DFT results

a-InGaZnO<sub>4</sub> at a low density of 5.53 g/cm³, In atom (bonded to 5 O; 2.87 Å from the defect) at an O vacancy holding one H (charge -1; as H on metal; the missing O was bonded to 2 In and 1 Ga; nearest metals In at 1.4 Å, In at 2.1 Å, Ga at 2.7 Å, Ga at 3.2 Å and Zn at 3.2 Å) by DFT (r2SCAN) (remark: not checked against measurements; a learned potential made the glass; it may ionize in a larger cell; metals trap two of the electrons, and in HSE06 such forms are almost never as stable as charge +1; without the cell's charged background, about 0.2 eV higher per unit of positive charge; with the core hole its sign may differ) → initial-state In 1s binding-energy shift (relative to its element's mean in the defect-free film) 0.01 eV, initial-state In 1s binding-energy shift (relative to the same atom without the defect) -0.04 eV